DFT results

* reaction Ir(C2H4)2(Cp)* → Ir(C2H4)(Cp)* + C2H4* on Ir(211) precovered with 7.7 NH per nm², 1.82 nm² surface supercell: RPBE//rev-vdW-DF2 (remark: the barrier may be too high, as the path starts above the reactants' lowest state; DFT didn't follow the whole path) apparent activation barrier, referenced to the gas-phase reactant 2.67 eV
* the reaction Mo(N(CH3)2)4* → Mo(N(CH3)2)3* + N(CH3)2* on Mo(321) precovered with 10.8 O per nm², 1.67 nm² cell: rev-vdW-DF2 (remark: this method missed its lab check on clean surfaces' barriers; the barrier may be far too high, as the path may not begin at the reactant's lowest pose; the layer rearranges into a higher form than its reference, and a lower one may exist) apparent activation barrier, referenced to the gas-phase reactant -2.65 eV
* acac loss from adsorbed Rh(acac)(CO)2, giving Rh(CO)2* and acac*, over Rh(211) at a precoverage of 5.6 CH3 per nm², 1.78 nm² cell, acac: acetylacetonate: RPBE//rev-vdW-DF2 apparent activation barrier, referenced to the gas-phase reactant 1.48 eV, coverage-induced shift of the transition-state energy from its clean-surface value, both relative to the gas phase 2.78 eV
* Ru(acac)3* → Ru(CH3C(O)CHC(CH2)O)(acac)2* + H* step on ruthenium (0001) bearing 5.7 adsorbed CO per nm², 1.59 nm² cell, acac: acetylacetonate: rev-vdW-DF2 (remark: this method missed its lab check on clean surfaces' barriers; any barrier to entering the layer is left out) apparent activation barrier, referenced to the gas-phase reactant -2.80 eV